* gaseous AsH2(NMe2), name: (dimethylamino)arsine: binary-encounter-Bethe (BEB) theory on G0W0 levels//ωB97X-D3(BJ) (remark: not checked against measurements) total electron-impact ionization cross section at 70 eV 13.4 Å², total electron-impact ionization cross section at 100 eV 12.8 Å², total electron-impact ionization cross section at 200 eV 9.88 Å², total electron-impact ionization cross section at 500 eV 5.67 Å², total electron-impact ionization cross section at 1000 eV 3.41 Å²